Ag2 Am1 Br8 (space group C2/m)
functional: r²SCAN+rVV10
hole density of states mass: 4.9 m_e
effective density of valence states at 300 K: 2.7e+20 per cm³
distance to the next valence band of its spin: 0.00 eV

P1 S2 Sc1 Se2 (space group P-1)
functional: r²SCAN+rVV10
hole density of states mass: 4.4 m_e
effective density of valence states at 300 K: 2.3e+20 per cm³
distance to the next valence band: 0.00 eV

Br4 Ge1 Mg1 (space group C2/m)
functional: r²SCAN+rVV10
hole density of states mass: 1.1 m_e
effective density of valence states at 300 K: 3e+19 per cm³
distance to the next valence band: 1.38 eV

K2 Sc1 Te4 U1 (space group P2/m)
functional: HSE06 hybrid DFT
hole density of states mass: 4.5 m_e
effective density of valence states at 300 K: 2.4e+20 per cm³

Br3 Hg1 Tl1 (space group P21/m)
functional: r²SCAN+rVV10
hole density of states mass: 1.6 m_e
effective density of valence states at 300 K: 5.3e+19 per cm³
distance to the next valence band: 0.00 eV

alpha-SnS (space group Pnma)
functional: r²SCAN+rVV10
hole density of states mass: 1.1 m_e
effective density of valence states at 300 K: 3e+19 per cm³
distance to the next valence band: 0.00 eV

Cl2 F1 K1 Sn1 (space group P21/m)
functional: r²SCAN+rVV10
hole density of states mass: 4.2 m_e
effective density of valence states at 300 K: 2.1e+20 per cm³
distance to the next valence band: 0.35 eV

Ag2 Cl8 Mo1 Tl1 (space group P-1)
functional: r²SCAN+U+rVV10
hole density of states mass: 8.9 m_e
effective density of valence states at 300 K: 6.7e+20 per cm³
distance to the next valence band of its spin: 0.00 eV

P1 S1 Sc1 Se3 (space group P-1)
functional: r²SCAN+rVV10
hole density of states mass: 2.6 m_e
effective density of valence states at 300 K: 1.1e+20 per cm³
distance to the next valence band: 0.00 eV

NaNbOCl4 (space group C2)
functional: r²SCAN+rVV10
hole density of states mass: 11 m_e
effective density of valence states at 300 K: 9.2e+20 per cm³
distance to the next valence band: 0.13 eV

Ca1 F2 N2 (space group C2/m)
functional: r²SCAN+rVV10
hole density of states mass: 26 m_e
effective density of valence states at 300 K: 3.3e+21 per cm³
distance to the next valence band: 0.09 eV

Ge1 Te4 Zr1 (space group Cmc21)
functional: r²SCAN+rVV10
hole density of states mass: 0.52 m_e
effective density of valence states at 300 K: 9.5e+18 per cm³
distance to the next valence band: 0.14 eV

Na3BiO(OH)4·2H2O (space group P-1)
functional: r²SCAN+rVV10
hole density of states mass: 13 m_e
effective density of valence states at 300 K: 1.1e+21 per cm³
distance to the next valence band: 0.06 eV

Bi1 F1 I2 (space group Immm)
functional: r²SCAN+rVV10
hole density of states mass: 4.9 m_e
effective density of valence states at 300 K: 2.7e+20 per cm³
distance to the next valence band: 0.19 eV

Au1 O1 (space group P21/c)
functional: r²SCAN+rVV10
hole density of states mass: 1.0 m_e
effective density of valence states at 300 K: 2.6e+19 per cm³
distance to the next valence band: 0.50 eV

Pd1 S2 (space group C2/m)
functional: r²SCAN+rVV10
hole density of states mass: 1.7 m_e
effective density of valence states at 300 K: 5.3e+19 per cm³
distance to the next valence band: 0.54 eV

AuGaI2Br2 (space group P1)
functional: r²SCAN+rVV10
hole density of states mass: 1.6 m_e
effective density of valence states at 300 K: 5.1e+19 per cm³
distance to the next valence band: 0.23 eV

F2 H2 Sn1 (space group P21)
functional: r²SCAN+rVV10
hole density of states mass: 2.5 m_e
effective density of valence states at 300 K: 1e+20 per cm³
distance to the next valence band: 1.40 eV

Ag1 Cl4 Re1 (space group P-1)
functional: r²SCAN+rVV10
hole density of states mass: 3.8 m_e
effective density of valence states at 300 K: 1.8e+20 per cm³
distance to the next valence band of its spin: 0.46 eV

CmBr3 (space group Cmcm)
functional: r²SCAN+rVV10
hole density of states mass: 1.7 m_e
effective density of valence states at 300 K: 5.8e+19 per cm³
distance to the next valence band of its spin: 0.20 eV

Br2 Nb1 S1 Se1 (space group P-1)
functional: r²SCAN+rVV10
hole density of states mass: 4.0 m_e
effective density of valence states at 300 K: 2e+20 per cm³
distance to the next valence band: 0.79 eV

Br6 Sr1 Zr1 (space group C2/m)
functional: r²SCAN+rVV10
hole density of states mass: 7.1 m_e
effective density of valence states at 300 K: 4.8e+20 per cm³
distance to the next valence band: 0.00 eV

Hf2 S6 Te1 (space group C2/m)
functional: r²SCAN+rVV10
hole density of states mass: 2.4 m_e
effective density of valence states at 300 K: 9.4e+19 per cm³
distance to the next valence band: 0.43 eV

I1 Te1 Y1 (space group Pmmn)
functional: r²SCAN+rVV10
hole density of states mass: 1.2 m_e
effective density of valence states at 300 K: 3.3e+19 per cm³
distance to the next valence band: 0.15 eV